First-principles data

Formula & System & Method & Remark & +5/+4 CTL referenced to the VBM of amorphous InGaZnO$_4$ [eV] \\
\hline
C substituting for O, with F added, near the a-SiO$_2$/a-InGaZnO$_4$ interface & 5.4 Å into the amorphous InGaZnO4 from interface 1 & DFT-HSE06 & one site in one model; one charge is only metastable; includes a wider rearrangement of the stack; an unsure charge correction; this method missed its lab check & 4.98 \\